Calculated properties

monoclinic HfO2 [P21/c], Sr on Hf's site next to Ti on Hf's site, charge -1, spin 1/2, about C1 symmetry, nucleus: Hf with 7 O at 2.02 to 2.30 Å, 2.13 Å from the atom with the most spin; r2SCAN on HSE06 geometries (remark: this charge is never the stable one); N↑ − N↓ in the atom's Voronoi cell: -0.003 electrons
rhombohedral LAO [R-3c], nearest-neighbor v_O–Ca_La pair, minimum-energy configuration at every charge state; DD-r2SCAN (remark: rough, as the host's stress is far from linear; the supercell may bias an open shell's anisotropy; not checked against measurements); P_min (q = 0), lowest principal value of the elastic dipole tensor Pij (P > 0 for expansion): -5.9 eV; intermediate eigenvalue of the elastic dipole tensor in charge state 0 (positive for lattice expansion): -3.7 eV; maximum eigenvalue of the elastic dipole tensor Pij for q = 0 (positive = expansive): -2.9 eV
4H-silicon carbide, complex of a vanadium substitutional on silicon and a phosphorus substitutional on silicon, 4H polytype, charge 0, spin 1, on the quasi-cubic site of Si and the quasi-cubic site of Si, about C1 symmetry, nucleus: V with 4 C at 2.01 to 2.06 Å, part of the defect and with the most spin; PBEsol on HSE06 geometries (remark: transition-metal guests' couplings missed their lab check; the orbital term is left out, and may be large); A_iso(⁵¹V): -60.4 MHz; ⁵¹V anisotropic hyperfine coupling constant b (A∥ = A_iso + 2b): 7.69 MHz
P42/nmc-phase ZrO2 whose cation sites are 6.25% Na and whose O sites are 4.69% vacant, the vacancies compensating the dopant, zero pressure, one Zr30Na2O61 SQS; LDA (remark: not checked against measurements); ε∞ (mean): 5.36
one Sc atom on free-standing monolayer 1H-TaS2 with O in place of one S of the upper face, at the transition state for passing through; rev-vdW-DF2; height above the mid-plane of the sheet: -0.34 angstrom; Bader charge of Sc: 1.63 e; Hirshfeld spin population of Sc, N↑ − N↓: 0.00 μB; net spin moment: 0.0 μB; shortest Sc–O distance d_min: 2.05 angstrom; shortest Sc–S distance d_min: 2.44 angstrom
Ruddlesden-Popper Sr5Ti4O13 with 2 Al for Ti and 1 O vacancy in 2 formula units, lowest arrangement found, stress-free, space group C2; r2SCAN+rVV10 (remark: not checked against measurements); mean strontium–ligand distance: 2.691 angstrom; minimum Sr bond distance d_min: 2.397 angstrom; effective co-ordination number of strontium: 10.1; Δr_max(Sr) from the ideal site: 0.08 angstrom; mean titanium–ligand distance: 1.951 angstrom; minimum Ti bond distance d_min: 1.897 angstrom
layered hexagonal (held flat) AlN with O on 6.25% of the anion sites and compensating vacancies on 2.08% of the cation sites, clamped to the wurtzite phase's (0001) plane at -1% biaxial strain, Al47N45O3 cell; HSE06 on r2SCAN+rVV10 geometries (remark: this method missed its lab check); theoretical band gap (counting any defect levels): 5.05 eV
the gas-phase dissociative electron attachment e⁻ + Ir(dmae) → Ir + dmae⁻, dmae: 2-dimethylaminoethoxo; CCSD(T)//ωB97X-D3(BJ) (remark: not checked against measurements); thermochemical threshold Eth(0 K): 1.82 eV
rutile germania, Cr_Ge center, charge +1, spin 1/2, about D2h symmetry, nucleus: O with 1 Cr at 1.84 Å and 2 Ge at 1.90 to 1.96 Å, 1.84 Å from the atom with the most spin, mean of 4 alike; DD-PBE0 on HSE06 geometries; a_iso(¹⁷O): 9.19 MHz; electron–nuclear dipolar coupling constant T for ¹⁷O (A∥ = A_iso + 2T): 11.0 MHz; ¹⁷O nuclear quadrupole coupling e²Qq/h: 3.62 MHz; N↑ − N↓ in the atom's Voronoi cell: -0.059 electrons
GaAs(110), with one OH on each top Ga and one H on each top As, band of the Ga-O stretch of OH bonded to Ga (5 modes per cell) at the reacting site before the step O-H* + MoO2Cl2 → O-MoO2Cl* + HCl, 1.4 nm² cell; r2SCAN+rVV10; ω_harm (intensity-weighted mean): 630 cm-1; harmonic frequency with H replaced by D: 634 cm-1
α-cristobalite SiO2(101) with a single-silanol density of 4.9 nm⁻², band of the O-H stretch of OH bonded to Si (one mode per cell) at the reacting site before the step In-O-H* + HfCl4 → In-O-HfCl3* + HCl (earlier: InMe3 binds at O-H and loses Me as CH4, then H2O replaces the grafted group's Me with OH, releasing CH4 (twice)), cell covering 1.6 square nanometres; r2SCAN+rVV10 (remark: such values missed their lab check in r2SCAN+rVV10); wave number (harmonic): 3804 cm-1; fundamental frequency in the Morse oscillator model: 3616 cm-1; harmonic frequency with H replaced by D: 2771 cm-1
Ge(C2H2O3)(OH)3⁻ (aq), trigonal bipyramidal, singlet, ligand bound by 1 alcohol O and 1 carboxyl O; ligand, in any protonation state: glycolate; ωB97M-V/SMD//B3LYP-D4 with no outer waters; HOMO eigenvalue: -9.985 eV; lowest unoccupied MO energy (orbital may be spatially diffuse): 0.751 eV; solvation energy from a continuum solvent model: -270.0 kJ mol⁻¹; dipole moment (origin at the center of mass): 4.61 D
amorphous Al2O3 on amorphous InGaZn4O7, O vacancy with added N (charge +1; 5.3 Å into the amorphous Al2O3 from the interface; nearest its centre are N at 0.0 Å, O at 1.5 Å and Al at 1.9 Å) in a stack; PBEsol on HSE06 geometries (remark: atoms' shifts narrowly missed their lab check; one small model of the interface); defect-induced ΔEB(O 1s) (initial state, one atom 2.8 Å from the defect center, lower of 2 distinct values there): 0.20 eV; defect-induced O 1s BE shift without final-state effects (mean of 2 atoms 2.8 Å from the defect center, higher signed value of the 2 site types there): 0.40 eV; defect-induced ΔEB(O 1s) (initial state, one atom 2.9 Å from the defect center, lower of 2 distinct values there): 0.25 eV; initial-state ΔBE(O 1s) due to the defect (single atom, higher ΔBE of 2 site types 2.9 Å from defect center): 0.42 eV; initial-state shift in the 2p binding energy of one aluminum atom caused by the defect centered 2.9 Å away: 0.35 eV; defect-induced ΔEB(O 1s) (initial state, one atom 3.1 Å from the defect center, lower of 2 distinct values there): 0.18 eV
reaction TaH3Cp2(g) + 2 SiH3CH3(g) → TaSi2(s) + 2 CpH(g) + 2/3 CH3CCH(g) + 31/6 H2(g); RPBE//rev-vdW-DF2 (remark: this method missed its lab check, putting depositions too far uphill); electronic energy change of the reaction, ΔE: 2.00 eV; free energy change of the reaction at 200 °C, 1 bar of each gas: -1.22 eV; free energy change of the reaction at 300 °C, 1 bar of each gas: -1.81 eV; free energy change of the reaction at 400 °C, 1 bar of each gas: -2.40 eV
amorphous In-Ga-Zn-O (In:Ga:Zn = 3:1:2), hydroxyl's H at interstitial H (charge -1; with two electrons trapped on metals); r2SCAN (remark: such values missed their lab check, which had only other elements; a learned potential made the glass; most sites may ionize in a larger cell; some sites aren't minima in HSE06; some sites include a lasting rearrangement of the glass; most sites are probably less stable than at charge +1); magnitude of the ²H NQCC C_Q, 28-site average: 0.250 MHz; ²H nuclear quadrupole coupling constant C_Q (absolute value, minimum over 28 sites): 0.117 MHz; max. absolute ²H QCC (C_Q, 28 sites): 0.300 MHz; ²H C_Q magnitude std. dev. (1σ, 28 sites): 0.043 MHz; ²H quadrupole coupling e²qQ/h (C_Q), average magnitude over the 8 sites with the H-bearing O bonded to 2 In and 1 Zn: 0.266 MHz; ²H quadrupole coupling e²qQ/h (C_Q), average magnitude over the 5 sites with the H-bearing O bonded to 1 In and 1 Ga: 0.270 MHz
Si(001)-(2×1) with SB steps having rebonded edges and H passivation away from the reaction site, reaction GeCl4(g) → GeCl3* + Cl* (dissociative adsorption) at the two atoms of the upper terrace's last dimer (bare Si and bare Si), cell cross-section 4.73 nm² parallel to the surface; transition-state theory on HSE06-D3(BJ)//r2SCAN+rVV10 with a ωB97M-V cluster correction (remark: r2SCAN+rVV10 missed its lab check on barriers); log10(rate/s⁻¹) per free site from the gas at 1 Torr, 400 °C: 2.7; log10(rate/s⁻¹) per free site from the gas at 1 Torr, 600 °C: 2.5; log10(rate/s⁻¹) per free site from the gas at 1 Torr, 800 °C: 2.5; log10(rate/s⁻¹) per free site from the gas at 1 Torr, 1000 °C: 2.4; log10 of the surface reaction rate constant in s⁻¹, starting from the adsorbed state, at 400 °C: 10.3; log10 of the surface reaction rate constant in s⁻¹, starting from the adsorbed state, at 600 °C: 10.8
gas-phase ligand exchange Pt(CH3)3Cp + GeH4 → PtH(CH3)2Cp + GeH3CH3; transition-state theory with Eckart tunneling on PW6B95-D3(BJ)//ωB97X-D3(BJ) (remark: not checked against measurements; part of the path wasn't followed, so the barrier may be higher); log₁₀[k∞(100 °C)/(cm³ molec⁻¹ s⁻¹)]: -36.1; log₁₀[k∞(200 °C)/(cm³ molec⁻¹ s⁻¹)]: -31.4; log₁₀[k∞(300 °C)/(cm³ molec⁻¹ s⁻¹)]: -28.4; log₁₀[k∞(400 °C)/(cm³ molec⁻¹ s⁻¹)]: -26.2
gas-phase dissociative electron attachment e⁻ + YEt2(NH2) → YEt(NH2)⁻ + C2H5; r2SCAN-D4//ωB97X-D3(BJ) (remark: not checked against measurements); thermochemical threshold Eth(0 K): 1.89 eV
CHCF2 on the (100) surface of iridium; rev-vdW-DF2 (remark: this method missed its lab check); ΔE_form with CH4, HF and H2 gases as the energy reference: 2.50 eV
Rh (rhodium metal) [Fm-3m], random distribution of Zr on the Rh sublattice, concentration of 5.8 per 100 host sites; PBEsol; RMS atomic displacement from lattice sites: 0.05 angstrom; ε_max, largest principal strain against the volume-matched perfect crystal, in any cell, ±2 pp: 0.1 %
fluorine-terminated anatase TiO2(101) with 5.2 terminal and 5.2 bridging F atoms per square nanometre, C atom (bonded to 3 H and C) of intact adsorbed acetic acid, surface coverage 0.86 nm⁻²; PBEsol ΔSCF on r2SCAN+rVV10 geometries (remark: its lab check passed, but had no case like this); binding energy Eb of the carbon 1s level with respect to the vacuum level of the surface without adsorbates (calibrated to one measured line): 291.59 eV
the aqueous cleavage of the Si-O bond of Si(OH)3-OAl(OH)3⁻ (a cluster model of a silicate of Al) by acid hydrolysis with H3O⁺, 3 further explicit waters, etchant at 1 mol/L, associative path; PBE0-D3(BJ)/SMD//B3LYP-D4 (remark: this method missed its lab check; the change with temperature is unreliable; the metal has fewer neighbors than in many solids, so may react far more easily than its film; the metal may hold too few waters; forms with a further bridge, which can be much lower, were left out); base-10 logarithm of the per-bond Eyring rate in s⁻¹ at 80 °C and an etchant concentration of 1 mol L⁻¹: 0.0
clean InAs(110) slab, band of the C-H stretch of CH3 bonded to N (the lower in wavenumber of 2 such; one mode per cell) at the reacting site after the step SiMe3(NMe2) → SiMe3* + NMe2*, cell covering 1.6 square nanometres; rev-vdW-DF2 (remark: not checked against measurements; the product may have lower forms); IR intensity per cell with the field normal to the surface: 8.5 km/mol
zinc-blende Si0.5Ge0.5, Ni_Si center, an ordered alloy, charge -1, spin 1/2, about Cs symmetry, nucleus: Si with 4 Ge at 2.39 to 2.41 Å, 3.94 Å from the atom with the most spin, mean of 2 alike; DD-PBE0 on HSE06 geometries (remark: not the lowest state that a search found; not HSE06's ground state); N↑ − N↓ in the atom's Voronoi cell: 0.040 electrons
COOH adsorbed on Mo(321) already carrying 7.2 Cl adatoms per square nanometre, 1.11 nm² of surface per periodic cell; r2SCAN+rVV10//rev-vdW-DF2 (remark: the same calculation in rev-vdW-DF2 missed its lab check on clean surfaces); ΔE_form with H2O, CH4 and H2 gases as the energy reference: 1.04 eV; change in adsorption energy relative to the clean surface (positive = weaker binding): 0.62 eV
O interstitial near the amorphous HfO2/amorphous In2O3 interface, amorphous HfO2 layer, 3.1 Å away from interface 1, bonded to 3 hafnium atom(s) when the charge is 0 and 3 when it is -2; HISS (remark: one site in one model; includes a wider rearrangement of the stack; the defect moves or rebonds away from this site; not converged with the cell's size; its depth differs with its charge; the same calculation in HSE06 missed its lab check); spacing of the (q/q−1) and (q+1/q) charge transition levels, U_eff = ε(q/q−1) − ε(q+1/q), at q = -1: -1.78 eV
bixbyite indium(III) oxide, nearest-neighbor v_In–Ga_In pair, on In bonded to 6 O at 2.19 Å on average and In bonded to 6 O at 2.19 Å on average, magnetization 0 μB per cell at charge -1 and 1 μB per cell at charge -2, not the lowest-energy form at charge -1; HSE06 (remark: a lower electronic state was found; one charge is never the lowest (negative U); from an extrapolated curve; such values missed their lab check); E(q = -2, Req of q = -1) − E(q = -2, Req of q = -2): 3.64 eV
co-substituted antipolar Pbca-ZrO2 with V at a cation fraction of 12.5% and N at an anion fraction of 6.25%, zero pressure, one Zr28V4O60N4 SQS; r2SCAN+rVV10; average volume per cation: 32.94 Å³
CaF2 [Fm-3m], La on Ca's site next to a vacancy of Ca, charge -1; r2SCAN (remark: such values missed their lab check, which had only other elements); initial-state Ca 2p core-level binding-energy shift relative to the perfect crystal, averaged over 3 atoms 5.0 Å from the defect center: -0.66 eV
orthorhombic strontium bismuth tantalate [Cmc2_1], Mn_i center, μi = μi(pure element) for every species; rev-vdW-DF2 with HSE06 band edges (remark: a lower state may be missing; not checked against measurements); formation energy (EF = Eg/2): -1.70 eV; most stable charge state with the Fermi level at midgap: 3 e
Sb atom dissolved interstitially in amorphous Si3N4, charge state 0, averaged over the lowest-energy site in each cell; DD-PBE0 on r2SCAN geometries (remark: not checked against measurements; a learned potential made the glass; charge or spin leaves the guest in some cells; the guest binds to a flaw of the glass in some cells); solution energy relative to a free antimony atom: 0.66 eV
amorphous In-Ga-Zn-O (In:Ga:Zn = 2:1:3), O atom (bonded to 2 In and 2 Zn; 2.79 Å from the defect) at an O vacancy with one H 3.7 Å away (charge +1; as H on metal; the missing O was bonded to 3 In and 2 Zn; the metals nearest to the vacant site are Zn at 2.2 Å, In at 2.2 Å, In at 2.3 Å, In at 2.5 Å and Zn at 2.5 Å); r2SCAN (remark: not checked against measurements; a learned potential made the glass; without the cell's charged background, about 0.2 eV higher per unit of positive charge; with the core hole its sign may differ); initial-state O 1s binding energy relative to the average for oxygen in the defect-free film: 0.33 eV; O 1s BE shift (initial state only, same atom, defective minus pristine): -0.03 eV